m-zirconium oxide, C-N pair (C_O–N_O), charge +2, spin 1/2, on the O site with 3 Zr at a mean 2.09 Å and the O site with 3 Zr at a mean 2.09 Å, about C1 symmetry, nucleus: Zr with 5 O at 2.06 to 2.18 Å, 1 N at 2.28 Å and 1 C at 2.29 Å, 2.29 Å from the atom with the most spin by r2SCAN on HSE06 geometries (remark: not checked against measurements) => e²qQ/h (⁹¹Zr) 33.1 MHz
ordered Hf0.5Zr0.5O2 (Pc), W-vacancy pair (W_Hf–Vac_O), polar orthorhombic phase, Hf and Zr in alternate (001) planes, charge +1, spin 1/2, on the O site with 2 Hf and 2 Zr at a mean 2.19 Å, about C1 symmetry, nucleus: Zr with 6 O at 2.03 to 2.34 Å, 3.35 Å from the atom with the most spin by PBEsol on HSE06 geometries (remark: not checked against measurements; the sign means little, as η is near 1) => e²qQ/h (⁹¹Zr) -26.0 MHz